Computed values

| Crystal | Symmetry | System | Method | Remark | Result |
|---|---|---|---|---|---|
| amorphous In-Ga oxide (In:Ga = 1:5) | - | O atom (bonded to 1 In and 2 Ga; to 2 In and 2 Ga without the defect; 3.48 Å from the defect) at an O vacancy holding two H (charge +2; as one H on metal and a hydroxyl; the missing O was bonded to 1 In and 3 Ga; nearest metals Ga at 1.9 Å, Ga at 2.2 Å, Ga at 2.3 Å, In at 2.5 Å and Ga at 3.6 Å) | HSE06 on r2SCAN geometries | such values missed their lab check; a learned potential made the glass | ¹⁷O quadrupolar coupling constant C_Q 5.41 MHz |
| free pair of neutral magnesium and bromine atoms | - | lowest-energy state found, with respect to the isolated atoms | scalar-relativistic PBE0 | not checked against measurements | pair potential V(r) at r = 0.2 Å 8037.0 eV; pair potential V(r) at r = 0.25 Å 5045.5 eV; pair potential V(r) at r = 0.3 Å 3301.7 eV; pair potential V(r) at r = 0.35 Å 2241.0 eV; pair potential V(r) at r = 0.4 Å 1579.1 eV; pair potential V(r) at r = 0.45 Å 1153.2 eV |
| amorphous InGaZnO4 generated with a cooling rate of 270 K/ps | - | Zn atom (bonded to 4 O; 3.76 Å from the defect) at interstitial H (charge -1; as H on metal; nearest metals Zn at 1.6 Å, In at 2.1 Å, Ga at 2.3 Å, Ga at 2.9 Å and Ga at 3.0 Å) | DFT (r2SCAN) | such values missed their lab check; a learned potential made the glass; usually not the lowest form at this charge | ⁶⁷Zn quadrupole coupling C_Q (eQV_zz/h) 15.8 MHz; quadrupolar asymmetry parameter ηQ 0.76 |
| near-interface oxygen vacancy in a-HfO2/a-InGa3Zn2O8 | - | d = 0.1 Å from interface 2 into a-HfO2, first shell 2 Hf / 1 In / 1 Zn | TASK | one site in one model; one charge is only metastable; the defect moves or rebonds away from this site; not converged with the cell's size; a lower structure may be missing; the same calculation in HSE06 missed its lab check | thermodynamic transition level ε(+2/+1) relative to the valence band maximum of amorphous InGa3Zn2O8 4.25 eV; thermodynamic transition level ε(+2/0) relative to the valence band maximum of amorphous InGa3Zn2O8 3.09 eV |
| gallium zinc oxide (amorphous, 1 Ga per 2 Zn) | - | Ga atom (bonded to 5 O; 2.57 Å from the defect) at interstitial H (charge -1; as a hydroxyl; nearest metals Ga at 2.3 Å, Ga at 2.5 Å, Ga at 2.6 Å, Zn at 3.1 Å and Zn at 3.1 Å) | LAK on r2SCAN geometries | such values missed their lab check; a learned potential made the glass; metals trap two of the electrons, and in HSE06 such forms are almost never as stable as charge +1 | ⁷¹Ga quadrupolar coupling constant C_Q 12.7 MHz |
| amorphous In-Ga-Zn oxide (In:Ga:Zn = 1:3:6) | - | O atom (neighbours Ga at 1.86 Å (which has 4 O), Ga at 1.98 Å (4 O), Zn at 2.06 Å (4 O), Zn at 2.08 Å (4 O); 3.01 Å from the defect) at an O vacancy (charge 0; the missing O was bonded to 2 Ga and 1 Zn; nearest metals Ga at 1.3 Å, Ga at 1.7 Å, Zn at 2.3 Å, Ga at 3.1 Å and Zn at 3.1 Å) | LAK on r2SCAN geometries | such values missed their lab check; a learned potential made the glass | ¹⁷O quadrupolar coupling constant C_Q -3.12 MHz; quadrupolar asymmetry parameter ηQ 0.29 |
| the gas-phase dissociation B(NMe2)2⁺ → B(NMe2)⁺ + NMe2 | - | - | ωB97M-V//ωB97X-D3(BJ) | not checked against measurements | dissociation energy D_0 6.77 eV |
| (101)-oriented alpha-cristobalite SiO2 with 4.9 Q3 Si-OH surface sites per nm² | - | band of the symmetric Si-H stretch of SiH2 bonded to I and O (one mode per cell) at the reacting site after the step O-H* + SiH2I2 → O-SiH2I* + HI, in-plane cell area of 1.6 nm² | r2SCAN+rVV10 | not checked against measurements; the product may have lower forms | infrared intensity per cell for polarization perpendicular to the surface 6.2 km/mol |
| monoclinic HfO2 (P21/c) | - | epitaxially strained to the (111) plane of the polar phase at -2% biaxial strain, in its own lowest-energy orientation | HSE06 on r2SCAN+rVV10 geometries | not checked against measurements; the monoclinic phase is strongly distorted | highest occupied electronic level measured from that of the polar Pca2_1 film, with energies lined up at the anions -0.12 eV; E_CBM − E_CBM(polar Pca21 film), aligned at the anions -0.01 eV |
| Al-doped rutile TiO2 with 2 Al replacing Ti and 1 O vacancy per 16 formula units | - | lowest-energy configuration found, (001) film under +2% biaxial strain, space group Cm, ideal rutile axes with a ≤ b | DFT (LDA) | not checked against measurements; the rutile cell can't hold a distortion that may lower it; undoped rutile TiO2 comes out much too soft; includes local shifts around the defects | site-averaged Ti polar displacement δa 0.034 Å; b component of the average Ti polar displacement 0.034 Å; mean Ti polar displacement along the c axis 0.020 Å |
| CH2F2 adsorbed on bare Ge(100), with buckled dimers (p(2×2)) | - | coverage 0.78 per nm², intact | rev-vdW-DF2//r2SCAN+rVV10 | the same calculation in r2SCAN+rVV10 missed its lab check | binding energy to the surface (negative if bound) -0.23 eV |
| gas-phase EI fragmentation CH2I + e⁻ → [CH2]⁺ + I + 2e⁻ | - | - | r2SCAN-D4//ωB97X-D3(BJ) | not checked against measurements | 0 K thermochemical limit for the reaction 13.37 eV |
| the reaction Mo((CH3)3CN)* → Mo(CH3C(CH2)(CH3)N)* + H* on Mo(111) | - | - | harmonic transition-state theory on rev-vdW-DF2 | this method missed its lab check on barriers | log10 of the rate constant of the forward reaction in s⁻¹ at 200 °C 5.7; log10 of the rate constant of the forward reaction in s⁻¹ at 300 °C 6.9; log10 of the rate constant of the forward reaction in s⁻¹ at 400 °C 7.8; log10 of the reverse rate coefficient in s⁻¹ per surface site at 300 °C, for unit coverages of the reacting species 5.1 |
| cobalt disilicide(311) surface | Fm-3m | outer planes as cut: Si/Si/Co/Si at depths of 0.0/0.8/1.2/1.6 Å | r2SCAN+rVV10//rev-vdW-DF2 | not checked against measurements | specific surface energy (at mid-range chemical potentials) 2.17 J/m^2 |
| the gas-phase ion-pair formation e⁻ + Si(allyl)(OMe)3 → Si(OMe)3⁺ + allyl⁻ + e⁻ | - | - | B2GP-PLYP-D3(BJ)//ωB97X-D3(BJ) | not checked against measurements | 0 K thermochemical limit for the reaction 8.92 eV |
| gaseous In(OAc)2 | - | name: bis(acetato)indium | ωB97M-V without VV10//ωB97X-D3(BJ) | not checked against measurements | static isotropic electronic polarizability α_iso 14.7 Å^3 |
| a-In–Ga–Zn–O with cation ratio In:Ga:Zn = 1:1:4 | - | Zn atom (bonded to 4 O; 2.51 Å from the defect) at interstitial H (charge +1; as a hydroxyl; nearest metals Ga at 2.5 Å, Zn at 2.5 Å, Zn at 2.6 Å, Zn at 2.7 Å and In at 2.8 Å) | DFT (r2SCAN) | such values missed their lab check; a learned potential made the glass | ⁶⁷Zn quadrupole coupling C_Q (eQV_zz/h) -18.2 MHz; quadrupolar asymmetry parameter ηQ 0.60 |
| gas-phase reaction MoOF4 + SiH(NH2)3 → MoH(O)F3 + SiF(NH2)3 | - | second reactant: a molecular model of a hydride on nitride; surface modeled: silicon nitride | ωB97X-D3(BJ) | - | ΔrS(298 K, 1 bar) 14.8 J/(mol K); ΔZPE of reaction -0.2 kJ mol⁻¹ |
| the gas-phase reaction GeCl3(OH) → GeCl2(OH) + Cl | - | - | CCSD(T)//PBE0-D3(BJ) | - | DH_298 (bond dissociation enthalpy) 380.8 kJ mol⁻¹ |
| HZO | Pc | substitutional Cu on the Hf site, net magnetization 1 μB (q = -2), 0 μB (q = -3) | hybrid DFT (HSE06) | the host also self-traps holes; such values missed their lab check | PL band width W(0 K) for hole capture by the -3 state 0.49 eV |
| an isolated pair of neutral I and Hf atoms | - | lowest electronic state found, relative to the separate atoms | scalar-relativistic MP2 | not checked against measurements; lacks spin-orbit coupling, which matters here | pair potential V(r) at r = 1.8 Å 9.520 eV |
| a-SiO_x with x = 1.75 (simulation cell: Si40O70) | - | reaction Si-O + HF → Si-F + H-O of one molecule with one Si-O bond, in the pre-reactive complex for attack at Si in 4-fold O coordination, at a typical 1.62 Å bond to a leaving O that links 2 Si at an angle of 135° | r2SCAN+rVV10 | the glass is a bond-switching model | separation between the Si under attack and the departing O 1.64 Å; interatomic distance from the attacked Si center to the F of the reacting molecule 3.79 Å; d(F_molecule–H_transferred) 0.95 Å; distance between the leaving O and the transferred H 1.73 Å |
| perovskite SrTiO3 | - | (110) film at +1% biaxial strain, space group Cc, pseudocubic axes a ≤ b, single domain at 0 K and fixed strain | DFT (PBEsol) | the same calculation in r2SCAN+rVV10 missed its lab check; a very soft mode makes the permittivity uncertain normal to the film; the cell is polar, so this may be a frozen ferroelectric's response; omits the quantum motion that keeps real SrTiO3 non-polar | lowest principal static dielectric constant 76.1; intermediate principal value of the static permittivity tensor 255; largest principal static dielectric constant 379 |
| free pair of neutral arsenic and platinum atoms | - | lowest-energy state found, with respect to the isolated atoms | scalar-relativistic r2SCAN | not checked against measurements | pair potential V(r) at r = 0.8 Å 531.8 eV; pair potential V(r) at r = 0.9 Å 326.9 eV; pair potential V(r) at r = 1 Å 203.4 eV |
| scission of SiH2N(CH3)2* into SiHN(CH3)2* and H* on the (011) face of IrSi terminated by Si (axes b < a < c) | - | - | RPBE//rev-vdW-DF2 | not checked against measurements | ΔE_rxn (species adsorbed separately) -0.20 eV |
| clean Co(0001) surface | - | reaction C4H9S* → C4H9* + S* at a full inhibitor layer of butanethiol (bound by BuSH → C4H9S* + ½ H2; 6.1 per nm²), A = 1.47 nm² per cell | transition-state theory on optB88-vdW//r2SCAN+rVV10 | r2SCAN+rVV10 missed its lab check on layers' densities and losses; other bonds change too; the product can fall back, so it assumes a further step that takes 1 s; the products may lie far above their lowest places | log10 of the net turnover frequency in s⁻¹ at 150 °C, neglecting competing reactions -9.9; log10 of the net turnover frequency in s⁻¹ at 250 °C, neglecting competing reactions -8.0; log10 of the net turnover frequency in s⁻¹ at 350 °C, neglecting competing reactions -6.7; log10 of the net turnover frequency in s⁻¹ at 450 °C, neglecting competing reactions -5.8 |
| clean GaN (11-20) | - | reaction Be (adatom) + Ga (top layer) → Be (top layer) + Ga (adatom) (an adatom's exchange into the top layer), A = 1.14 nm² per surface cell | ωB97M-V//r2SCAN+rVV10 | not checked against measurements | reaction energy -1.93 eV |
| Au_ad on free-standing monolayer PdS2 (pentagonal) | - | - | r2SCAN+rVV10 | - | q at EF = E_VBM + Eg/2 0.00 e |
| breakdown of RuH(PF2)2(PF3)2 already adsorbed on ruthenium (0001) into RuH(PF2)2(PF3)* and PF3* | - | - | harmonic transition-state theory on rev-vdW-DF2 | this method missed its lab check on barriers; a bond is so stretched that an adsorbate may be little more than its pieces; the barrier may be far too high, as the path may not begin at the reactant's lowest pose; the path may not begin at the reactant's pose | log10 of the rate constant of the forward reaction in s⁻¹ at 200 °C 7.4; log10 of the rate constant of the forward reaction in s⁻¹ at 300 °C 8.3; log10 of the rate constant of the forward reaction in s⁻¹ at 400 °C 8.8 |
| silicon-I | - | C–vacancy pair, charge -1, spin 1/2, about Cs symmetry, nucleus: Si with 4 Si at 2.35 to 2.36 Å, 3.81 Å from the atom with the most spin, mean of 2 alike | PBEsol on HSE06 geometries | - | spin density integrated over the atom's Voronoi cell 0.036 electrons |
| Mo(110)–amorphous Al2O3–Mo(110) junction with O added at an areal density of 6.2 nm⁻² | - | O atom (bonded to 3 Al at 1.76 to 1.87 Å; 2.7 Å from the defect's centre; 3.7 Å into the amorphous Al2O3 from the electrode's outer plane) at an O vacancy (1.2 Å outside the electrode's outer plane) in a stack | LAK ΔSCF on r2SCAN geometries | atoms' shifts narrowly missed their lab check; one small model of the interface; the stack has a lower, rebuilt form; the oxide's binding energies are probably too high | XPS binding energy of O 1s with respect to the Fermi level, calibrated to a single experimental line 531.64 eV |
| ion-pair production in the gas phase (e + AlF2Br → AlFBr⁺ + F⁻ + e) | - | - | B2GP-PLYP-D3(BJ)//ωB97X-D3(BJ) | not checked against measurements | 0 K thermochemical limit for the reaction 11.19 eV |